Computed values

TiO<sub>2</sub> in non-crystalline form, reaction Ti-O + HF → Ti-F + H-O of one molecule with one Ti-O bond, one representative bond, d(Ti–O) = 2.17 Å, forming ∠Ti–O–Ti = 102° and 112°, attacked Ti bound to 6 O, leaving O to 3 Ti; r2SCAN+rVV10 (remark: this method missed its lab check on reaction energies; a learned potential made the glass; other bonds change too; the search is unsure in glasses with a metal; the molecule splits at another bond first; the attacked bond doesn't fully break); free energy of reaction (each gas at 1 bar, 25 °C): 0.56 eV; free energy of reaction (each gas at 1 bar, 400 °C): 1.16 eV; free energy of reaction (each gas at 1 bar, 900 °C): 1.95 eV
OSG (SiCOH) with two methyl groups per three Si atoms (modeled as Si<sub>27</sub>C<sub>18</sub>O<sub>45</sub>H<sub>54</sub>), reaction Si-CH3 + H2 → Si-H + CH4 of one molecule with one Si-CH3 bond, single typical site: bond length 1.83 Å, Si under attack with 3 O and 1 C neighbors, departing C with 3 H and 1 Si neighbors and angles to the bond of 109°, 111° and 112°; r2SCAN+rVV10 (remark: this method missed its lab check on reaction energies; the glass is a bond-switching model); free energy of reaction (each gas at 1 bar, with the by-product removed to the gas, 25 °C): 0.02 eV; free energy of reaction (each gas at 1 bar, with the by-product removed to the gas, 400 °C): -0.03 eV; free energy of reaction (each gas at 1 bar, with the by-product removed to the gas, 900 °C): -0.03 eV